Compound  System  Method  Remark  Result
bare Cu(111)  surface Cu atom (bonded to 9 Cu, and to Ir of the adsorbate; 0.1 Å above the adsorbate-free surface's top heavy atom; one of 4 alike) beside intact adsorbed (1,3-cyclohexadiene)(methylcyclopentadienyl)iridium, coverage 0.67 per nm²  RPBE ΔSCF on r²SCAN+rVV10 geometries  its lab check passed, but had no case like this; partly dissociated, with a bond stretched by over 18%  Cu 2p3/2 binding energy (referenced to the Fermi level, calibrated to one measured line) 932.45 eV; ΔBE(Cu 2p3/2) vs. the substrate peak -0.36 eV
clean (111) surface of Cu2O  surface Cu atom (bonded to 2 H and O, and to B of the adsorbate; 0.5 Å below the adsorbate-free surface's top heavy atom) beside reacted B2H6 (rearranged), surface coverage 0.81 nm⁻²  r²SCAN ΔSCF on r²SCAN+rVV10 geometries  its lab check passed, but had no case like this; another termination may be more stable; the surface is metastable, as it has a lower form; includes a rearrangement of the slab; its calibration, in a metal, may not carry over; other products may be lower; less sure for a transition metal in a compound  Cu 2p3/2 BE (vs. E_vac of the adsorbate-free surface, one-point calibration to experiment) 937.88 eV